First-principles data

PBEsol with Hubbard-I f levels run on perovskite praseodymium scandate (remark: probably, if the other bands' is wider than in PBEsol) finished: theoretical gap in the Hubbard-I limit, where it is zero or a 4f level sets it = 5.5 eV
PBEsol with Hubbard-I f levels run on NpGaGe₂ (space group P4/mmm) finished: theoretical gap in the Hubbard-I limit, where it is zero or a 4f level sets it = 0.00 eV